Simulation summary

| Compound | Symmetry | Method | Elastic stiffness coefficient c<sub>44</sub> [GPa] |
|---|---|---|---|
| BaAl<sub>2</sub>ZrO<sub>6</sub> | P4/mmm, no. 123 | MACE-MPA-0 (machine-learned potential) | 125.8 |